{"compound": "Ca1 Fe1 O6 Te1", "space_group": "No. 149", "method": "r²SCAN+U", "mean atomic volume [A^3/atom]": 12.7}
{"compound": "Pt-Be compound Pt4Be", "space_group": "No. 87", "system": "(310) surface plane", "method": "r²SCAN", "surface energy per unit area [J/m²]": 1.50}
{"compound": "calcium yttrium telluride (Ca4YTe5)", "space_group": "No. 139", "system": "Va_Te⁰, in the tellurium-rich limit", "method": "r²SCAN+rVV10", "formation energy [eV]": 4.44}
{"compound": "As1 K1 Pt1 S2", "space_group": "No. 4", "method": "r²SCAN, over all directions", "electron effective mass m* [mₑ]": 0.91}
{"compound": "Y2Ni3Ga", "space_group": "R-3m", "method": "r²SCAN", "mean atomic volume [A^3/atom]": 16.1}
{"compound": "tungsten silicide (W2Si)", "space_group": "No. 140", "method": "r²SCAN", "bulk modulus [GPa]": 299}
{"compound": "hafnium tin selenide (HfSnSe4)", "space_group": "No. 26", "method": "r²SCAN+rVV10", "mean atomic volume [A^3/atom]": 26.1}
{"compound": "H1 Na7 O4 (001) surface", "space_group": "No. 129", "method": "BEEF-vdW, on RPBE's structures", "BEEF-vdW adsorption energy of H2O [eV]": -0.35}
{"compound": "Ge1 S1", "space_group": "No. 26", "measured": "Ge1 S1 (Pnma): cohesive energy = 715 kJ/mol (heats of formation); Ge1 S1 (amorphous): density = 3.31 g/cm³ (freshly precipitated powder)", "method": "r²SCAN+rVV10", "theoretical density [g/cm³]": 4.16, "signed distance to the hull of all other phases (positive above) [meV per atom]": 40, "cohesive energy [eV/atom]": 3.83}
{"compound": "H1 In1 Mo1 O5 (100) surface", "space_group": "No. 2", "method": "HSE06, as a correction to r²SCAN+rVV10", "E_vac − E_VBM (HSE06) [eV]": 10.16, "E_vac − E_CBM (HSE06, most stable face) [eV]": 5.24}
{"compound": "cobalt vanadium oxide (Co2V2O7)", "space_group": "No. 14", "method": "r²SCAN", "bulk modulus [GPa]": 114}
{"compound": "calcium magnesium arsenide (CaMg2As2)", "space_group": "No. 164", "method": "HSE", "calculated electronic band gap [eV]": 1.91}
{"compound": "Ti-Os compound Ti5Os4", "space_group": "No. 164", "method": "r²SCAN", "E_f [eV/atom]": -0.71}
{"compound": "Al1 As1 O4", "space_group": "No. 14", "method": "DD-RSH-CAM with spin-orbit coupling", "calculated Eg^dir − Eg (DD-RSH-CAM) [eV]": 0.26}
{"compound": "Lu11Y11Ag2O36", "space_group": "P1", "method": "r²SCAN", "theoretical density [g/cm³]": 7.14, "signed distance to the hull of all other phases (positive above) [meV per atom]": 92, "cohesive energy [eV/atom]": 6.82}
{"compound": "La-Ni compound La3Ni", "space_group": "No. 62", "measured": "formation enthalpy = -52.1 kJ/mol", "method": "r²SCAN", "E_f [eV/atom]": -0.17}
{"compound": "Fe-Ga compound Fe2Ga", "space_group": "No. 180", "method": "r²SCAN", "mean atomic volume [A^3/atom]": 12.5}
{"compound": "HgBe4S5", "space_group": "I-4", "method": "r²SCAN+rVV10", "theoretical density [g/cm³]": 4.10, "signed distance to the hull of all other phases (positive above) [meV per atom]": 46, "cohesive energy [eV/atom]": 4.16}
{"compound": "B5 Co2 Fe3 O15", "space_group": "No. 15", "method": "r²SCAN+U", "largest local moment [μB]": 4.05, "saturation magnetic polarisation Js [T]": 0.00, "lowest energy among non-FM spin configurations, referenced to FM [meV per magnetic atom]": -107}
{"compound": "barium copper antimonide (Ba6CuSb2)", "space_group": "No. 189", "method": "r²SCAN", "E_f [eV/atom]": -0.66}
{"compound": "hexagonal VSi2 (0001) surface", "measured": "VSi2 (P6222): work function = 3.2 eV (298 K)", "method": "r²SCAN", "workfunction [eV]": 4.05}
{"compound": "Y8Bi7Te9", "space_group": "P-4m2", "method": "r²SCAN+rVV10", "bulk modulus [GPa]": 64}
{"compound": "Co-Pt compound Co2Pt3", "space_group": "No. 139", "method": "r²SCAN", "E_f [eV/atom]": -0.14}
{"compound": "F3 H3 Hg2 O2", "space_group": "No. 4", "method": "HSE", "calculated electronic band gap [eV]": 3.02}